First-principles data

Compound; Space group; Case; Theory; Remark; Result
orthorhombic I3K2Tl; Immm; -; r²SCAN; -; mean atomic volume 44.4 Å^3/atom
rhombohedral ordered Ga0.8Al0.2P0.2Sb0.8; R3m; -; BLYP; doubtful: it includes the strain energy of another functional's geometry; E_f -0.23 eV per atom
tetragonal CuMnZn6; P4/mmm; -; r²SCAN+rVV10; -; "average DOS within approximately ±0.2 eV of the Fermi level 0.268 states/eV per atom; spin polarisation in the vicinity of the Fermi level -24.14 %; maximum site-projected spin moment 3.616 μB"
Ba3Al3Ge2SbO14; P321; -; PBEsol; -; "shear modulus (VRH average) 46.08 GPa; Hill Young's modulus EH 120.2 GPa; stiffness matrix element C11 149.6 GPa; stiffness matrix element C12 71.14 GPa; stiffness matrix element C13 76.20 GPa"
orthorhombic FeHfNb; Imma; in the unit cell of TaNbFe; PBEsol; -; average DOS within approximately ±0.2 eV of the Fermi level 0.833 states/eV per atom
rhombohedral GaGdIr3Y; R3m; -; r²SCAN; -; "transverse acoustic velocity vT in polycrystalline form 2.165 km/s; θD from the mean sound velocity 276.2 K"
wurtzite-derived zinc silicon nitride; -; -; r²SCAN+D3(BJ)-ATM; -; static dielectric constant κ 9.2
tetragonal AuPdZr4; P4/mmm; -; r²SCAN+D3(BJ); -; mean atomic volume 20.2 Å^3/atom
monoclinic Br3Cl3Rb2Te; Cm; -; BLYP; -; calculated minimum direct energy gap 2.593 eV
monoclinic Ca3La3PdPt2Rh3; C2; -; PET-OMat-S (machine-learned potential); -; "shear modulus (VRH average) 24.85 GPa; Hill Young's modulus EH 66.09 GPa; ω_max(Γ) of the simulation cell 186.8 cm^-1; enthalpy of mixing ΔH_mix from the Amm2 end members CaLaRhPt and CaLaRhPd -1.450 meV atom⁻¹; ν_VRH 0.330; polycrystalline longitudinal sound velocity 3.538 km/s"
tetragonal In3Li; I4/mmm; -; r²SCAN; -; mean atomic volume 23.0 Å^3/atom
trigonal Al3Ga2InS3Se3; P31m; -; r²SCAN+D3(BJ); -; mean atomic volume 24.0 Å^3/atom
MnP-type nickel germanide; -; -3% biaxial strain in (001), no Poisson relaxation; PBEsol; -; calculated bandgap 0.00 eV
CaMgIn; P4/nmm; at 4 GPa; vdW-DF-cx; -; average DOS within approximately ±0.2 eV of the Fermi level 0.416 states/eV per atom
trigonal Cd2PbSeTe2; P3m1; -; rVV10; -; mean atomic volume 29.4 Å^3/atom
monoclinic Ag2HgS2Se2Si; C2; -; HSE06; -; calculated bandgap 1.22 eV
monoclinic ordered Cs2Si0.5Ge0.5S3; Cm; 8 GPa; PET-MAD-S 1.6+D3(BJ) (machine-learned potential); -; mean atomic volume 25.8 Å^3/atom
trigonal AlGa4InN6; P3m1; -; GFN1-xTB (tight binding); -; "stiffness matrix element C44 36.90 GPa; ν_VRH 0.289; calculated Vickers hardness (empirical relation) 6.994 GPa; polycrystalline longitudinal sound velocity 5.491 km/s; transverse acoustic velocity vT in polycrystalline form 2.990 km/s; θD from the mean sound velocity 417.2 K"
orthorhombic HfMo2N; Cmmm; -; PBEsol; -; E_f -0.52 eV per atom
tetragonal C3Nb2V; P4/mmm; -; PET-OMat-S (machine-learned potential); -; "shear modulus (VRH average) 170.2 GPa; Hill Young's modulus EH 426.5 GPa; stiffness matrix element C11 508.8 GPa; stiffness matrix element C12 217.2 GPa; stiffness matrix element C13 139.8 GPa; stiffness matrix element C33 573.9 GPa"
tetragonal Pb3Se4Zn; I-42m; -; HSE06; -; mean atomic volume 35.2 Å^3/atom
monoclinic BiKO2; C2/c; (010) in-plane biaxial strain of +2%; r²SCAN; -; static dielectric constant κ 14.7
tetragonal BaCaSb; P4/nmm; -; r²SCAN; without LO-TO splitting; top zone-centre optical mode 204 cm^-1
tetragonal ordered Cs1.5Rb0.5Te; P-4m2; +1.5% biaxial strain in (001), no Poisson relaxation; r²SCAN; -; "mean nearest-neighbour distance 3.869 Å; shortest Rb–neighbor distance in the first coordination shell 3.848 Å; first-shell Rb bond distance (max.) 3.848 Å"